crystal, space group, case, functional, maximum principal index of refraction at λ = 560 nm
Zn3Al2Te6, C2, "gap: HSE06, wavelength: 560, height: 112", "r2SCAN with the gap of HSE06, with independent particles", 3.06